First-principles data

When a Zn atom (bonded to 4 O at 1.96 to 2.02 Å) in reduced-density amorphous InGaZnO4 (ρ = 5.24 g cm⁻³) (quenched sample no. 4, free of defects) is calculated with HSE06 on r²SCAN geometries (remark: such values missed their lab check; a learned potential made the glass; the sign means little, as η is near 1), the QCC C_Q for Zn-67 is 14.2 MHz.